DFT results

We ran GFN1-xTB (tight binding) on InGa$_{3}$N$_{3}$As (Cm, no. 8) and found that its θ$_{D}$^el is 328.2 K.

We ran DFT (r2SCAN) on MgCd$_{2}$ZnSe$_{4}$ (Pmm2, no. 25) and found that its mass density is 4.924 g cm⁻³, its mean NN distance is 2.537 Å, its lattice parameter a is 4.211 Å, its lattice parameter b is 8.445 Å, its unit cell dimension c is 5.978 Å and its mean distance d$_{avg}$ of the 4 nearest atoms from the Se site is 2.586 Å.

When Zn2SSe (P3m1) (+1% biaxial strain in the (0001) plane) is calculated with WC, the calculated energy band gap is 1.3 eV.

When YGe$_{3}$ (Cmcm, no. 63) (under biaxial strain of +0.8% in the (010) plane) is calculated with DFT (PBEsol), the lattice parameter a is 4.022 Å, the lattice parameter b is 20.60 Å, the unit cell dimension c is 3.907 Å, the mass density is 6.294 g cm⁻³, the mean NN distance is 2.610 Å and the smallest first-neighbour distance of yttrium is 2.936 Å.